SbSe [C2/m, no. 12], isolated sheet, 2 layers by r2SCAN+D3(BJ) → average nearest-neighbor distance ⟨d_NN⟩ 2.659 Å, thickness between the outermost atoms 11.02 Å, average layer spacing d_avg 7.101 Å
V3Se4(010) slab [C2/m, no. 12], 8.3 Å film by DFT-PBEsol (remark: not the ground state; doubtful) → average nearest-neighbor distance ⟨d_NN⟩ 2.401 Å, film thickness measured between the outermost atomic centers 7.577 Å, shortest interatomic contact 2.340 Å
Rh3Ni(110) slab [Pmmm, no. 47], 6.5 Å film by DFT-PBEsol → average nearest-neighbor distance ⟨d_NN⟩ 2.565 Å, film thickness measured between the outermost atomic centers 4.220 Å, shortest interatomic contact 2.536 Å
YInSe3 [P3m1, no. 156], isolated sheet, 1 layer by r2SCAN+D3(BJ) → average nearest-neighbor distance ⟨d_NN⟩ 2.630 Å, thickness between the outermost atoms 6.761 Å, length of lattice vector a 4.140 Å
Y2ScGe2(100) slab [P4/mbm, no. 127], 14.5 Å film by DFT-r2SCAN → average nearest-neighbor distance ⟨d_NN⟩ 2.796 Å, film thickness measured between the outermost atomic centers 13.39 Å, shortest interatomic contact 2.553 Å
ScOsGe(10-10) slab [P-62m, no. 189], 18.0 Å film by DFT-r2SCAN → average nearest-neighbor distance ⟨d_NN⟩ 2.584 Å, film thickness measured between the outermost atomic centers 16.69 Å, shortest interatomic contact 2.444 Å
Sc2Cu2Zn [P4/mbm], (100) surface, 7.0 Å film by DFT-r2SCAN → average nearest-neighbor distance ⟨d_NN⟩ 2.594 Å, film thickness measured between the outermost atomic centers 5.669 Å, shortest interatomic contact 2.501 Å
ordered Hf0.25Zr0.5Ti0.25N(11-20) slab [P3m1, no. 156], 7.7 Å film by DFT-r2SCAN → average nearest-neighbor distance ⟨d_NN⟩ 2.112 Å, film thickness measured between the outermost atomic centers 6.266 Å, shortest interatomic contact 1.967 Å
half-Heusler LuPtSb [F-43m], (110) surface, 13.7 Å film by DFT-PBEsol → average nearest-neighbor distance ⟨d_NN⟩ 2.740 Å, film thickness measured between the outermost atomic centers 11.71 Å, shortest interatomic contact 2.637 Å
LaScSe2, (11-20)-oriented slab, about 12 Å thick (on the ordered crystal's own axes), with Y for the outermost La by DFT-PBEsol → average nearest-neighbor distance ⟨d_NN⟩ 2.722 Å, thickness between the outermost atoms 10.12 Å, shortest interatomic distance between a substituted site and the remainder of the film 2.745 Å
Ta2Al, (101)-oriented slab, about 10 Å thick, with Co for the outermost Al by DFT-PBEsol → average nearest-neighbor distance ⟨d_NN⟩ 2.550 Å, thickness between the outermost atoms 8.186 Å, shortest interatomic distance between a substituted site and the remainder of the film 2.463 Å
Ir3Ni(11-20) slab [P-6m2, no. 187], 4.0 Å film by DFT-r2SCAN → average nearest-neighbor distance ⟨d_NN⟩ 2.430 Å, film thickness measured between the outermost atomic centers 2.461 Å, shortest interatomic contact 2.322 Å